With PBE, we obtain for Rb2GeF6 (space group P-3m1, trigonal) a density of 3.85 g/cm³, an energy above competing phases of 10 meV/atom and a cohesive energy of 4.10 eV/atom.
Calculations on SnZnNa2O4 (space group Pc, monoclinic) with PBE yield a density of 4.02 g/cm³ and a cohesive energy of 3.93 eV/atom.
With PBE, we obtain for MnHfSi (space group P-62m, hexagonal) a density of 9.86 g/cm³, an energy above competing phases of 13 meV/atom, a cohesive energy of 5.62 eV/atom and a states at Fermi level of 0.44 per eV per atom.
With PBEsol, we obtain for TiW2O6 (space group P42/mnm) a density of 8.75 g/cm³ and a states at Fermi level of 0.37 per eV per atom.